HSE06 predicts that alpha-quartz GeO₂ (uniaxially strained by -0.8% along [1-100]) has a calculated direct gap E_g,dir of 5.528 eV. When unstrained GeO2 (hexagonal, quartz type, P3121) is measured, the band gap is 6.6 eV.
DSH predicts that Li2BF5 in I41/amd has a calculated VBM–CBM gap of 14.74 eV.
MS1 gives TaSi₂C₃ in P3m1 a heat of formation of 0.05 eV/atom.
PET-OMat-S (machine-learned potential) predicts that InGa₃P₄ in Pm (remark: without LO-TO splitting) has a highest Γ-point phonon frequency of 365 cm-1.
BLYP predicts that Pb₂Ge₂PAs₃ in C2 (in the Cd₂Ge₂PAs₃ lattice) has a density of states within about 0.2 eV of the Fermi energy of 0.167 states/eV per atom.
r2SCAN+rVV10 predicts that Mn₂Fe₂HfZrSi₄ in C222 has a total magnetic moment per atom of 0.96 μB/atom.
HSEsol gives In₂NP in P3m1 (+0.75% isotropic strain within the (0001) plane) a V/N of 19.9 Å³ per atom.
PBEsol predicts that TiRuAs in P-62m has a density of states within about 0.2 eV of the Fermi energy of 0.765 states/eV per atom, an isotropic shear modulus μ (Hill approximation) of 89.70 GPa, a VRH Young's modulus of 235.9 GPa, an elastic constant C11 of 351.8 GPa, an elastic constant C12 of 157.9 GPa and an elastic constant C13 of 148.4 GPa.
PBEsol predicts that CuCd₂InSe₄ in Cm (-1% isotropic strain within the (010) plane) has an E_strain of 1.324 meV atom⁻¹ and an average in-plane normal stress (+ tensile, − compressive) of -0.801 GPa.
HSE06 gives BGe2P in I-42d a heat of formation of -0.02 eV/atom.
PBEsol+U predicts that HfZrCo₂As₂ in P-4m2 has a V/N of 15.6 Å³ per atom.
PET-OMat-S+D3(BJ) (machine-learned potential) predicts that YClBr₂ in C2/m has a V/N of 33.4 Å³ per atom.